First-principles data

PET-OMat-S+D3(BJ) (machine-learned potential) predicts that tetragonal MgCu2SiTe4 (#121) has a shear modulus (Hill average) of 18.47 GPa, a Young's modulus (Hill average) of 49.74 GPa, an elastic constant C11 of 68.89 GPa, an elastic constant C12 of 46.79 GPa, an elastic constant C13 of 47.52 GPa and an elastic constant C33 of 65.02 GPa.
r²SCAN predicts that CuPN2 (I-42d) (+1.6% biaxial strain in the (100) plane) has a calculated smallest direct gap of 2.410 eV.
GGA-PBEsol predicts that an ultrathin sheet of Sn2HfS6 has an energy of formation of -0.78 eV/atom.
r2SCAN+D3(BJ) gives orthorhombic Zr2WReS8 (#25) an energy of formation of -1.16 eV/atom.